Task: estimate the DFT-PBEsol result for the indium tantalum vanadium oxide In2TaVO8 [Amm2] (+1.2% uniaxial strain parallel to [010]).
Answer: d_max from Ta to its first coordination shell 1.901 Å and average strain perpendicular to the loading direction -0.572 %

Q: What does GLLB-SC give for Sn3SiGe5C9 [P31m] (under biaxial strain of +2% in the (0001) plane)?
A: The theoretical direct gap Eg,dir is 2.524 eV.